Simulation summary

Calculations on MgCdSe2 in P-4m2 (-3.6% biaxial strain in the (001) plane) with LDA yield a volume of 26.2 Å³/atom.
With LDA+U, we obtain for ZnCrF6 in R-3 (+2.4% uniaxial strain along [0001]) (remark: doubtful: the cell isn't fully relaxed) a volume of 10.8 Å³/atom.
With PBEsol, we obtain for Ba4Pt2ZnCuSb4 in Imm2 (-3% uniaxial strain along [001]) a volume of 28.6 Å³/atom.
With vdW-DF-C09, we obtain for MoFe3Si2 in P4/mmm (-0.8% uniaxial strain along [001]) a volume of 11.1 Å³/atom.